Simulation summary

Formula; Case; Theory; Remark; Result
reaction H2* + F* → HF* + H* on Ru/Si-terminated CsCl-type RuSi(110); -; RPBE//rev-vdW-DF2; not checked against measurements; reaction energy with each species adsorbed separately 0.62 eV
reaction CH2CCH* → CH2C* + CH* on Si/Ti-terminated C54-TiSi2(131) (axes a < b < c); -; rev-vdW-DF2; not checked against measurements; reaction energy with each species adsorbed separately 0.05 eV
scission of surface-bound Rh(CH2CHCH)(CO)2 into surface-bound Rh(CO)2 and CH2CHCH on Rh(111); -; rev-vdW-DF2; this method puts whole depositions too far uphill; reaction energy with each species adsorbed separately 0.06 eV
surface decomposition of W(CH3)2* to W(CH2)(CH3)* + H* on the Si termination of tetragonal-phase WSi2(112); -; optB88-vdW//rev-vdW-DF2; this method puts whole depositions too far uphill; reaction energy with each species adsorbed separately -0.35 eV
clean ruthenium (0001) surface; "reaction HfCp(NMe2)3 → C11H22HfN3* + H* (by C-H scission; HfCp(NMe2)3 = (cyclopentadienyl)tris(dimethylamido)hafnium) at a full inhibitor layer of 2,2,6,6-tetramethyl-3,5-heptanedione (enol) (bound by Hthd → C11H19O2* + ½ H2; 1.9 per nm²), surface cell area 1.57 nm²"; rev-vdW-DF2//r²SCAN+rVV10; "not checked against measurements; a product has no bond to the surface, and might desorb"; ΔE_rxn (separated reactants → adsorbed products) 1.03 eV
scission of surface-bound CH3C(CH2)O into surface-bound CH3CO and CH2 on Cu(111); -; r²SCAN+rVV10//rev-vdW-DF2; not checked against measurements; reaction energy with each species adsorbed separately 1.53 eV
surface reaction CO2(a) → CO(a) + O(a) on the Si termination of tetragonal MoSi2(112) in the presence of 12.1 preadsorbed O atoms per nm²; supercell area of 1.24 nm²; optB88-vdW//rev-vdW-DF2; "not checked against measurements; the surface itself rearranges; the layer rearranges into a higher form than its reference, and a lower one may exist; the layer has a lower arrangement that the search missed; may include a further rebuilding of the surface"; reaction energy with each species adsorbed separately -0.29 eV
amorphous Si3N4 with 4.3 NH2 and 4.3 NH per nm²; "reaction [C5H7O2]* + HfI4 → I* + [C5H7O2]HfI3 at a full inhibitor layer of acetylacetone (enol) (bound by Hacac + NH2* → C5H7O2* + NH3; 3.4 per nm²), 1.16 nm² cell"; HSE06-D3(BJ)//r²SCAN+rVV10; "not checked against measurements; its edge-sharing tetrahedra may be unusually reactive; one patch of a glass that a learned potential made; the slab has a lower form"; "ΔE_rxn (separated reactants → adsorbed products) -1.02 eV; overall energy change of reaction from isolated reactants to isolated products -0.53 eV"
Ge(001)-(2×1), bare except at the reaction site; reaction Br* + H* → HBr(g) (recombinative desorption) at the two atoms of one dimer (Ge-Br and Ge-H), 2.56 nm² supercell; r²SCAN+rVV10; not checked against measurements; reaction energy including product desorption 2.11 eV
TaBr* + NH* formation from Ta(NH)Br* on the (10-11) plane of ε-TaN with a terminating N layer; -; RPBE//rev-vdW-DF2; this method puts whole depositions too far uphill; reaction energy with each species adsorbed separately 0.37 eV
reaction of adsorbed IrF6 with adsorbed Al to form adsorbed IrF5 and adsorbed AlF on Al/Ir-terminated IrAl(110); -; r²SCAN+rVV10//rev-vdW-DF2; "this method puts whole depositions too far uphill; the surface itself rearranges"; reaction energy with each species adsorbed separately -3.68 eV
amorphous Al2O3 with 7.2 OH per nm²; reaction Hf(OtBu)4 → Hf(OtBu)3* + OtBu* (Hf(OtBu)4 = tetrakis(tert-butoxo)hafnium), 2.22 nm² cell; HSE06-D3(BJ)//r²SCAN+rVV10; "not checked against measurements; one patch of a glass that a learned potential made; other bonds change too; the slab has a lower form"; reaction energy to the adsorbed products relative to the separated reactants (annealed surface) -2.01 eV
amorphous TiO2 with 4.1 OH per nm², carrying the product of Ru(dmbd)(CO)3 → Ru(dmbd)(CO)2* + CO; reaction Ru(dmbd)(CO)2* + H2 → Ru(dmbd)(CO)(H2)* + CO, 1.46 nm² cell; rev-vdW-DF2//r²SCAN+rVV10; "not checked against measurements; one patch of a glass that a learned potential made"; "ΔE_rxn (separated reactants → adsorbed products) 1.35 eV; overall energy change of reaction from isolated reactants to isolated products 1.46 eV; product desorption energy 0.12 eV"
hydroxylated (-111) surface of monoclinic HfO2, bearing 2.3 terminal and 2.3 bridging OH groups per square nanometre; reaction OH* + CF3COOH → O2CCF3* + H2O (surface group's replacement), 1.31 nm² supercell; RPBE//r²SCAN+rVV10; not checked against measurements; "reaction energy after desorption of the gaseous product, relative to the separated reactants -0.48 eV; best-site reaction energy including product desorption, from separated reactants to separated products (best of the sites found) -0.68 eV; E_rxn with the gaseous product still adsorbed, relative to the separated reactants -0.89 eV; E_des of the gaseous product 0.41 eV"
clean tungsten (110) surface; "reaction Hf(MeCp)2Me(OMe) → Hf(MeCp)2(OMe)* + Me* (Hf(MeCp)2Me(OMe) = methoxo(methyl)bis(methylcyclopentadienyl)hafnium) at a full inhibitor layer of (dimethylamino)trimethylsilane (bound by SiMe3(NMe2) → SiC5H14N* + ½ H2; 2.0 per nm²), less one molecule per cell,, surface cell area 1.48 nm²"; optB88-vdW//r²SCAN+rVV10; not checked against measurements; ΔE_rxn (separated reactants → adsorbed products) -1.57 eV
the reaction NH3* + F* → NH2* + HF* on Mo/N-terminated β-Mo2N(001); -; r²SCAN+rVV10//rev-vdW-DF2; "not checked against measurements; the program warned about an electronic state"; reaction energy with each species adsorbed separately 1.26 eV
dissociation of adsorbed Hf(NH)I into adsorbed Hf(NH) and I on the Hf/N-terminated HfN(100) surface; -; optB88-vdW//rev-vdW-DF2; "this method puts whole depositions too far uphill; the program warned about an electronic state"; reaction energy with each species adsorbed separately 0.71 eV
otherwise H-covered GaN(0001), with one Al atom in the nearest like top site that isn't bonded to the site; reaction NH2* + H* → NH3(g) (recombinative desorption) at two neighbouring top atoms (Ga-NH2 and Ga-H), H on three top atoms in four, 1.05 nm² cell; HSE06-D3(BJ)//r²SCAN+rVV10; "not checked against measurements; the surface rearranged as it relaxed"; "reaction energy including product desorption 2.95 eV; energy of reaction to the adsorbed products (desorption not included) 1.10 eV; E_des of the gaseous product 1.85 eV"
hydroxylated m-ZrO2(-111), bridging OH coverage 4.5 nm⁻²; "reaction O-H* + Ru(EtCp)2 → O-Ru(EtCp)* + EtCpH (Ru(EtCp)2 = bis(ethylcyclopentadienyl)ruthenium) at a full inhibitor layer of butanal (bound by butanal + H* → C4H9O*; 3.0 per nm²), less one molecule per cell,, surface cell area 1.33 nm²"; HSE06-D3(BJ)//r²SCAN+rVV10; "not checked against measurements; the separated products may be too high"; overall energy change of reaction from isolated reactants to isolated products 1.50 eV
clean Ge(001)-(2×1); "reaction C (second layer) + Ge (top layer) → C (top layer) + Ge (second layer) (direct exchange between the top two layers; the two bonded atoms swap places directly, with no adatom or vacancy to help), 2.56 nm² supercell"; r²SCAN+rVV10; not checked against measurements; reaction energy, E(products) − E(reactants) -0.19 eV
formation of HI* and OH* from H2O* and I* on the Si-terminated (011) facet of MnP-type RhSi (b < a < c setting); -; RPBE//rev-vdW-DF2; not checked against measurements; reaction energy with each species adsorbed separately 0.26 eV
dissociation of Al(Me-amd)I2* to Al(Me-amd)I* and I* on Al/Sc-terminated Al3Sc(111); Me-amd: N,N'-dimethylacetamidinate; RPBE//rev-vdW-DF2; "this method puts whole depositions too far uphill; an adsorbate has partly split"; reaction energy with each species adsorbed separately -0.45 eV
HfSiO4 with an amorphous structure; reaction Hf-O + NH3 → Hf-NH2 + H-O of one molecule with one Hf-O bond, a single typical 2.16 Å bond between the attacked Hf (bound to 7 O) and the leaving O (bound to 3 Hf, angles to the bond 90° and 147°); rev-vdW-DF2 on r²SCAN+rVV10 geometries; "the same calculation in r2SCAN+rVV10 missed its lab check on reaction energies; a learned potential made the glass; other bonds change too; the search is unsure in glasses with a metal; the attacked bond doesn't fully break"; reaction energy ΔE referenced to the isolated molecule and the bare glass, negative if favorable 0.76 eV
elementary step CHCHC* → CHC* + CH* on CoSi(100) with mixed Co/Si termination; -; RPBE//rev-vdW-DF2; not checked against measurements; reaction energy with each species adsorbed separately 0.78 eV